Simulation summary

acetone adsorbed on diamond(100)-(2×1), with one H on each dimer atom, non-dissociative adsorption, θ = 0.99 nm⁻² by r²SCAN+rVV10 => E<sub>def</sub>,surf 0.00 eV, E(adsorbate in adsorbed geometry) − E(relaxed free adsorbate) 0.00 eV, interaction energy of the strained adsorbate and surface in the distortion/interaction analysis -0.33 eV, nonlocal dispersion contribution to the adsorption energy -0.24 eV
pyridine adsorbed on bare RuAl(110), non-dissociative adsorption, θ = 1.00 nm⁻² by r²SCAN+rVV10 => E<sub>def</sub>,surf 0.58 eV, E(adsorbate in adsorbed geometry) − E(relaxed free adsorbate) 1.77 eV, interaction energy of the strained adsorbate and surface in the distortion/interaction analysis -4.53 eV, nonlocal dispersion contribution to the adsorption energy -0.61 eV
H<sub>2</sub>/bixbyite-Y<sub>2</sub>O<sub>3</sub>(111) (clean surface), non-dissociative adsorption, θ = 0.52 nm⁻² by r²SCAN+rVV10 => E<sub>def</sub>,surf 0.00 eV, E(adsorbate in adsorbed geometry) − E(relaxed free adsorbate) 0.00 eV, interaction energy of the strained adsorbate and surface in the distortion/interaction analysis -0.17 eV, nonlocal dispersion contribution to the adsorption energy -0.05 eV, adsorption-induced change in zero-point energy 0.09 eV, maximum harmonic frequency of the adsorbate 4210 1/cm
NH<sub>3</sub> on the hydroxylated (-111) facet of monoclinic-phase ZrO<sub>2</sub> bearing 4.5 bridging OH nm⁻², non-dissociative adsorption, θ = 0.75 nm⁻² by r²SCAN+rVV10 (remark: a bond of the surface opens) => E<sub>def</sub>,surf 0.29 eV, E(adsorbate in adsorbed geometry) − E(relaxed free adsorbate) 0.01 eV, interaction energy of the strained adsorbate and surface in the distortion/interaction analysis -1.56 eV, nonlocal dispersion contribution to the adsorption energy -0.14 eV, adsorption-induced change in zero-point energy 0.12 eV, maximum harmonic frequency of the adsorbate 3573 1/cm
CF3COOH adsorbed on bare Ru(0001), coverage 0.99 per nm², intact by r²SCAN+rVV10 => E<sub>def</sub>,surf 0.08 eV, E(adsorbate in adsorbed geometry) − E(relaxed free adsorbate) 2.86 eV, interaction energy of the strained adsorbate and surface in the distortion/interaction analysis -4.35 eV, nonlocal dispersion contribution to the adsorption energy -0.48 eV
GaCl<sub>3</sub> adsorbate on the (101) surface of α-cristobalite SiO<sub>2</sub> with a single silanol coverage of 4.9 per nm², non-dissociative adsorption, θ = 0.61 nm⁻² by r²SCAN+rVV10 => E<sub>def</sub>,surf 0.30 eV, E(adsorbate in adsorbed geometry) − E(relaxed free adsorbate) 0.29 eV, interaction energy of the strained adsorbate and surface in the distortion/interaction analysis -1.89 eV, nonlocal dispersion contribution to the adsorption energy -0.24 eV, adsorption-induced change in zero-point energy 0.02 eV, maximum harmonic frequency of the adsorbate 435 1/cm
atomic N adsorbed on bare NiSi(010), in the setting Pnma, whose b is the shortest axis, θ = 0.89 nm⁻² by r²SCAN+rVV10 (remark: the thin slab distorts; the surface is metastable, as it has a lower form) => E<sub>def</sub>,surf 0.24 eV, interaction energy of the strained adsorbate and surface in the distortion/interaction analysis -6.19 eV, nonlocal dispersion contribution to the adsorption energy -0.12 eV, adsorption-induced change in zero-point energy 0.10 eV, maximum harmonic frequency of the adsorbate 862 1/cm
Hf(NMe2)4 adsorbed on 4H-SiC(0001), with one H on each top Si atom, non-dissociative adsorption, θ = 1.02 nm⁻² by r²SCAN+rVV10 => E<sub>def</sub>,surf 0.00 eV, E(adsorbate in adsorbed geometry) − E(relaxed free adsorbate) 0.08 eV, interaction energy of the strained adsorbate and surface in the distortion/interaction analysis -0.61 eV, nonlocal dispersion contribution to the adsorption energy -0.57 eV
imidazole adsorbed on Mo(110), with half a layer of O in threefold hollows (2×1), non-dissociative adsorption, θ = 0.89 nm⁻² by r²SCAN+rVV10 (remark: at best metastable, as a reacted form is lower in r2SCAN+rVV10) => E<sub>def</sub>,surf 0.15 eV, E(adsorbate in adsorbed geometry) − E(relaxed free adsorbate) 0.07 eV, interaction energy of the strained adsorbate and surface in the distortion/interaction analysis -1.66 eV, nonlocal dispersion contribution to the adsorption energy -0.45 eV
SiF<sub>4</sub> adsorbed on a bare anatase TiO<sub>2</sub>(101) slab, non-dissociative adsorption, θ = 0.86 nm⁻² by r²SCAN+rVV10 (remark: at best metastable, as a reacted form is lower in r2SCAN+rVV10) => E<sub>def</sub>,surf 0.85 eV, E(adsorbate in adsorbed geometry) − E(relaxed free adsorbate) 2.77 eV, interaction energy of the strained adsorbate and surface in the distortion/interaction analysis -4.43 eV, nonlocal dispersion contribution to the adsorption energy -0.30 eV, adsorption-induced change in zero-point energy 0.04 eV, maximum harmonic frequency of the adsorbate 1002 1/cm
CHF<sub>3</sub> on the Ge(100)-(2×1):H surface, one H on every dimer atom, non-dissociative adsorption, θ = 0.78 nm⁻² by r²SCAN+rVV10 => E<sub>def</sub>,surf 0.00 eV, E(adsorbate in adsorbed geometry) − E(relaxed free adsorbate) 0.00 eV, interaction energy of the strained adsorbate and surface in the distortion/interaction analysis -0.22 eV, nonlocal dispersion contribution to the adsorption energy -0.15 eV, adsorption-induced change in zero-point energy 0.01 eV, maximum harmonic frequency of the adsorbate 3109 1/cm
adsorbed methanol on the bare (111) surface of aluminum, non-dissociative adsorption, θ = 0.91 nm⁻² by r²SCAN+rVV10 => E<sub>def</sub>,surf 0.07 eV, E(adsorbate in adsorbed geometry) − E(relaxed free adsorbate) 0.03 eV, interaction energy of the strained adsorbate and surface in the distortion/interaction analysis -0.67 eV, nonlocal dispersion contribution to the adsorption energy -0.16 eV, adsorption-induced change in zero-point energy 0.04 eV, maximum harmonic frequency of the adsorbate 3620 1/cm
octafluorocyclobutane adsorbed on TiN(111), with a full layer of O in the places of the next N, non-dissociative adsorption, θ = 1.08 nm⁻² by r²SCAN+rVV10 (remark: an idealized termination) => E<sub>def</sub>,surf 0.00 eV, E(adsorbate in adsorbed geometry) − E(relaxed free adsorbate) 0.01 eV, interaction energy of the strained adsorbate and surface in the distortion/interaction analysis -0.43 eV, nonlocal dispersion contribution to the adsorption energy -0.33 eV
AlMe3 adsorbed on GaAs(100)-(2×2), ending in As dimers with one H each, non-dissociative adsorption, θ = 0.78 nm⁻² by r²SCAN+rVV10 => E<sub>def</sub>,surf 0.06 eV, E(adsorbate in adsorbed geometry) − E(relaxed free adsorbate) 0.18 eV, interaction energy of the strained adsorbate and surface in the distortion/interaction analysis -1.14 eV, nonlocal dispersion contribution to the adsorption energy -0.34 eV
H<sub>2</sub>O on the clean SrO-terminated tetragonal SrTiO<sub>3</sub>(001) surface, non-dissociative adsorption, θ = 0.83 nm⁻² by r²SCAN+rVV10 (remark: the real surface's reconstruction is left out; at best metastable, as a reacted form is lower in r2SCAN+rVV10) => E<sub>def</sub>,surf 0.13 eV, E(adsorbate in adsorbed geometry) − E(relaxed free adsorbate) 0.26 eV, interaction energy of the strained adsorbate and surface in the distortion/interaction analysis -1.52 eV, nonlocal dispersion contribution to the adsorption energy -0.12 eV, adsorption-induced change in zero-point energy 0.08 eV, maximum harmonic frequency of the adsorbate 2631 1/cm
MgCp2 adsorbed on hydroxylated α-Al2O3(0001), with 15.3 bridging OH per nm², non-dissociative adsorption, θ = 0.73 nm⁻² by r²SCAN+rVV10 (remark: partly dissociated, with a bond stretched by over 18%) => E<sub>def</sub>,surf 0.85 eV, E(adsorbate in adsorbed geometry) − E(relaxed free adsorbate) 2.71 eV, interaction energy of the strained adsorbate and surface in the distortion/interaction analysis -4.36 eV, nonlocal dispersion contribution to the adsorption energy -0.62 eV
CoCp2 adsorbed on amorphous InGaZnO4 with 6.9 OH per nm², non-dissociative adsorption, θ = 0.86 nm⁻² by r²SCAN+rVV10 (remark: the gap nearly closes, so it's sensitive to the cell and method; one small patch, and a learned potential made the glass; the surface is metastable, as it has a lower form) => E<sub>def</sub>,surf 0.18 eV, E(adsorbate in adsorbed geometry) − E(relaxed free adsorbate) 0.06 eV, interaction energy of the strained adsorbate and surface in the distortion/interaction analysis -1.28 eV, nonlocal dispersion contribution to the adsorption energy -0.52 eV
SiMe4 adsorbed on amorphous Si3N4 with 4.3 NH2 and 4.3 NH per nm², coverage 0.86 per nm², intact by r²SCAN+rVV10 (remark: one small patch, and a learned potential made the glass; the surface is metastable, as it has a lower form) => E<sub>def</sub>,surf 0.00 eV, E(adsorbate in adsorbed geometry) − E(relaxed free adsorbate) 0.01 eV, interaction energy of the strained adsorbate and surface in the distortion/interaction analysis -0.47 eV, nonlocal dispersion contribution to the adsorption energy -0.32 eV
Ta(NMe2)5 adsorbed on hydroxylated monoclinic HfO2(-111), with 2.3 terminal OH and 2.3 bridging OH per nm², non-dissociative adsorption, θ = 0.76 nm⁻² by r²SCAN+rVV10 (remark: at best metastable, as a reacted form is lower in r2SCAN+rVV10) => E<sub>def</sub>,surf 0.55 eV, E(adsorbate in adsorbed geometry) − E(relaxed free adsorbate) 0.77 eV, interaction energy of the strained adsorbate and surface in the distortion/interaction analysis -2.85 eV, nonlocal dispersion contribution to the adsorption energy -1.01 eV
HfCl<sub>4</sub> on a fluorinated β-Ga<sub>2</sub>O<sub>3</sub>(010) slab with 2.9 terminal and 8.7 bridging F per square nanometre, non-dissociative adsorption, θ = 0.73 nm⁻² by r²SCAN+rVV10 (remark: the surface is metastable, as it has a lower form; at best metastable, as a reacted form is lower in r2SCAN+rVV10; a bond of the surface opens) => E<sub>def</sub>,surf 3.37 eV, E(adsorbate in adsorbed geometry) − E(relaxed free adsorbate) 3.98 eV, interaction energy of the strained adsorbate and surface in the distortion/interaction analysis -9.63 eV, nonlocal dispersion contribution to the adsorption energy -0.69 eV, adsorption-induced change in zero-point energy 0.05 eV, maximum harmonic frequency of the adsorbate 400 1/cm
HfCl4 adsorbed on bare θ-TaN(0001), ending in Ta, coverage 1.12 per nm², intact by r²SCAN+rVV10 (remark: partly dissociated, with a bond stretched by over 18%; the surface is metastable, as it has a lower form; at best metastable, as a reacted form is lower in r2SCAN+rVV10) => E<sub>def</sub>,surf 0.22 eV, E(adsorbate in adsorbed geometry) − E(relaxed free adsorbate) 3.00 eV, interaction energy of the strained adsorbate and surface in the distortion/interaction analysis -6.84 eV, nonlocal dispersion contribution to the adsorption energy -0.79 eV, adsorption-induced change in zero-point energy 0.02 eV, maximum harmonic frequency of the adsorbate 349 1/cm
GaEt3 adsorbed on hydroxylated hexagonal La2O3(0001), with 10.0 OH per nm², coverage 0.83 per nm², intact by r²SCAN+rVV10 (remark: one of several forms of this termination; the surface is metastable, as it has a lower form) => E<sub>def</sub>,surf 0.37 eV, E(adsorbate in adsorbed geometry) − E(relaxed free adsorbate) 0.53 eV, interaction energy of the strained adsorbate and surface in the distortion/interaction analysis -2.65 eV, nonlocal dispersion contribution to the adsorption energy -0.55 eV
aniline adsorbed on hydroxylated bixbyite In2O3(111), with 3.4 bridging OH per nm², non-dissociative adsorption, θ = 0.56 nm⁻² by r²SCAN+rVV10 (remark: a bond of the surface opens) => E<sub>def</sub>,surf 0.67 eV, E(adsorbate in adsorbed geometry) − E(relaxed free adsorbate) 0.07 eV, interaction energy of the strained adsorbate and surface in the distortion/interaction analysis -2.40 eV, nonlocal dispersion contribution to the adsorption energy -0.57 eV
thiophene adsorbed on bare RuO2(110), non-dissociative adsorption, θ = 0.85 nm⁻² by r²SCAN+rVV10 (remark: the slab's magnetism is unchecked; the slab's magnetism is probably much exaggerated) => E<sub>def</sub>,surf 2.41 eV, E(adsorbate in adsorbed geometry) − E(relaxed free adsorbate) 3.59 eV, interaction energy of the strained adsorbate and surface in the distortion/interaction analysis -8.25 eV, nonlocal dispersion contribution to the adsorption energy -0.61 eV